When an In atom (bonded to 5 O; 3.03 Å from the defect) at an O vacancy holding two H (charge +2; as one H on metal and a hydroxyl; the missing O was bonded to 4 In and 1 Zn; nearest metals Zn at 2.0 Å, In at 2.3 Å, In at 2.6 Å, In at 2.7 Å and In at 2.8 Å) in amorphous In-Zn oxide (In:Zn = 5:1) is calculated with DFT-r2SCAN (remark: such values missed their lab check, which had only other elements; a learned potential made the glass), the ¹¹⁵In C_Q is 331 MHz and the electric field gradient asymmetry parameter is 0.64. We ran r²SCAN+rVV10 on Al single atom + V_S(top) + V_S(bottom), nearest pair, in free-standing 1T-PtS2 monolayer (remark: this method missed its lab check; the empty opening is metastable) and found that its saddle-point energy for permeation relative to the free atom is -3.97 eV, its transition-state energy of through-layer migration, bulk aluminum as reference is -0.24 eV and its energy of the penetration transition state referenced to the adatom on the pristine sheet is -2.13 eV. We ran r²SCAN with spin–orbit coupling on cubic Cd3In (Pm-3m, No. 221) (relaxed using the r2SCAN functional) (remark: the lattice has imaginary phonons at 295 K in one or more functionals) and found that its Sharvin conductance per unit area through the (001) plane is 0.874 ×10¹⁵ S/m², its Sharvin conductance per unit area through the (110) plane is 0.869 ×10¹⁵ S/m² and its Sharvin conductance per unit area through the (111) plane is 0.857 ×10¹⁵ S/m². When RuO3(OH)* → RuO4* + H* on Ru(0001) is calculated with RPBE//rev-vdW-DF2 (remark: this method puts whole depositions too far uphill), the reaction energy with each species adsorbed separately is -0.01 eV. We ran ωB97M-V//r²SCAN+rVV10 on the reaction O-Hf(NEtMe)3* + OH → O-Hf(NEtMe)2(OH)* + NEtMe (ligand's substitution by a radical; following O-H* + Hf(NEtMe)4 → O-Hf(NEtMe)3* + HNEtMe; the grafted Hf is bonded to one O and one OH of the surface) on α-cristobalite SiO2(101) with single silanols (one OH per surface Si) at 4.9 per nm² (in-plane supercell area 1.63 nm²) (remark: not checked against measurements) and found that its energy of the separated products relative to the separated reactants is -1.61 eV. We ran optB88-vdW//rev-vdW-DF2 on the reaction Zn(acac)* → Zn* + acac* on Rh(111) (acac: acetylacetonate) (remark: this method puts whole depositions too far uphill) and found that its reaction energy with each species adsorbed separately is 0.08 eV. We ran B2GP-PLYP-D3(BJ)//ωB97X-D3(BJ) on BCl⁻ formation from gaseous BCl(PH3) by electron-induced dipolar dissociation with loss of PH3⁺ (remark: not checked against measurements; a ground state's spin is unsure; the neutral has a lower form) and found that its reaction threshold energy from thermochemistry at 0 K is 9.79 eV. We ran rev-vdW-DF2 on the reaction Ti(N(CH3)2)(NH2)* → Ti(HN(CH3)2)(NH)* on N/Ti-terminated TiN(100) (remark: this method missed its lab check) and found that its activation energy from the adsorbed reactant is 2.19 eV. We ran DFT-PBEsol on Y,Ce-codoped polar orthorhombic (Pca2_1) ZrO2 with Y on 6.25% and Ce on 3.12% of the cation sites and compensating vacancies on 1.56% of the O sites (no applied stress, one quasirandom Zr29Y2CeO63 supercell, single-domain homogeneous reversal, Pbcm-mediated, O crossing from one side of the cation planes to the other) (remark: not checked against measurements) and found that its ΔEsw (switching barrier) is 136.4 meV per formula unit, its total energy change on polarization reversal with the dopant configuration frozen is 12.6 meV per formula unit and its spontaneous polarisation along c, taken as half the switched charge is 68.3 μC cm⁻². When dissociative electron ionisation of an isolated WO2H2 molecule into WO2H⁺, atomic hydrogen and 2 outgoing electrons is calculated with CCSD(T)//ωB97X-D3(BJ) (remark: not checked against measurements; some of this molecule's thresholds have a large triples correction), the reaction threshold energy from thermochemistry at 0 K is 12.31 eV. When GaN (wurtzite), Yb content 8.33% of cation sites (zero stress, one Ga44Yb4N48 special quasirandom structure (SQS)) is calculated with r²SCAN+rVV10 (remark: not checked against measurements), the static k value perpendicular to the c-axis at fixed strain is 9.87 and the ε33^S (static) is 11.23. We ran ωB97X-D3(BJ) on gaseous TiCl3(NEt2) (name: trichloro(diethylamido)titanium) and found that its shortest Ti–Cl bond length (central atom to ligand) is 2.186 Å, its longest center-to-ligand Ti–Cl distance is 2.207 Å, its internuclear separation R(Ti–N) is 1.807 Å, its θ_min(Cl–Ti–Cl) is 111 degrees, its maximum Cl-Ti-Cl angle is 112 degrees and its θ_min(Cl–Ti–N) is 107 degrees.